Ta5Nb3C8 (R-3m) by r2SCAN meta-GGA → formation energy -0.73 eV per atom
Ag4CuAuV2Te8 (I-4m2) by DFT-LDA → formation energy -0.12 eV per atom
Cs2SnBr4I2 (I4/mmm) by HSE06 hybrid DFT → formation energy -1.31 eV per atom
NbMo3 (Fm-3m) by GGA-PBEsol → formation energy -0.09 eV per atom
ScCo2BSi (I4mm) by vdW-DF2 (remark: doubtful: it includes the strain energy of another functional's geometry) → formation energy -0.49 eV per atom
PdAu6In2 (C2/m) by GGA-PBEsol → formation energy -0.19 eV per atom
Hg8Zn4Se6TeS5 (Cm) by PET-MAD-S 1.6 (machine-learned potential) → formation energy -0.41 eV per atom
TiAgAl2 (P4mm) by rev-vdW-DF2 (remark: doubtful: it includes the strain energy of another functional's geometry) → formation energy -0.12 eV per atom
SrRhAs (P6_3/mmc) by HSE06 hybrid DFT (remark: doubtful: it includes the strain energy of another functional's geometry) → formation energy -0.92 eV per atom
Ga4Al3P7 (I-4m2) by GGA-PBEsol → formation energy -0.48 eV per atom
hexagonal uranium disilicide by HSE06 hybrid DFT (remark: doubtful: it includes the strain energy of another functional's geometry) → formation energy -0.49 eV per atom [lab value: USi2 (phase not stated): formation enthalpy = -31.1 kcal/mol (298 K)]
Cd5SSeTe3 (Cm) by PET-OMat-S (machine-learned potential) → formation energy -0.51 eV per atom